First-principles data

HSE gives K2MnPdF6 [Fm-3m] a calculated least direct gap of 3.05 eV, a density of 3.83 g/cm³ and an energy above competing phases of 48 meV/atom.

HSE gives GeO6SiTi [Cc] a calculated least direct gap of 6.26 eV and a density of 2.69 g/cm³.

HSE gives H2IS2Y [P2_1/m] a calculated least direct gap of 3.15 eV.

r²SCAN+rVV10 predicts that CsPbO(CO3) [Cm] has a calculated least direct gap of 2.01 eV.

HSE predicts that CsFrSe2 [I-4m2] has a calculated least direct gap of 2.00 eV.

HSE predicts that hexagonal dysprosium sesquioxide (remark: 4f levels left out) has a calculated least direct gap of 6.13 eV. Experiment gives Dy2O3 (Ia-3) a band gap of 5.0 eV.

HSE gives RbPbBr3 [Pnma] a calculated least direct gap of 3.80 eV.

HSE predicts that CrF6LiV [P-31c] has a calculated least direct gap of 2.50 eV and a density of 3.84 g/cm³.

HSE gives AsKMg4P2 [R-3m] a calculated least direct gap of 2.15 eV.

HSE predicts that RuO2 [P42/mnm] has a calculated least direct gap of 0.65 eV.

r²SCAN+U+rVV10 predicts that RbBaCrF5 [I4/mmm] has a calculated least direct gap of 2.92 eV.

HSE predicts that CdCl5Cs3 [I4/mcm] has a calculated least direct gap of 4.98 eV.

HSEsol predicts that Br5PdRb2 [I4/mmm] has a calculated least direct gap of 1.13 eV, a density of 4.06 g/cm³ and an energy above competing phases of 17 meV/atom.

r²SCAN predicts that Ca2NbO6W [P2_1/c] has a calculated least direct gap of 0.51 eV.

HSE gives Al(CO3)(OH) [Cc] a calculated least direct gap of 7.32 eV.

HSE predicts that F6LiSnTl [P312] has a calculated least direct gap of 5.52 eV.